Simulation summary

Measurements on Ti2O3 (R-3c) find a linear thermal expansion coefficient of 26 10⁻⁶/K (along c, 283 to 333 K). With a learned potential, quasi-harmonic to first order, on a structure that the potential relaxed and DFT didn't, we obtain for tistarite (Ti<sub>2</sub>O<sub>3</sub>) a MLIP-predicted c-axis CTE at 300 K of 12.5 ppm/K. With a learned potential, quasi-harmonic to first order, on a structure that the potential relaxed and DFT didn't, we obtain for Mg<sub>3</sub>Ga<sub>2</sub>Se<sub>6</sub> (space group R3, #146) a MLIP-predicted c-axis CTE at 300 K of 4.0 ppm/K. With a learned potential, quasi-harmonic to first order, on a structure that the potential relaxed and DFT didn't, we obtain for ZnAlPS (space group R3m, #160) a MLIP-predicted c-axis CTE at 300 K of 5.1 ppm/K.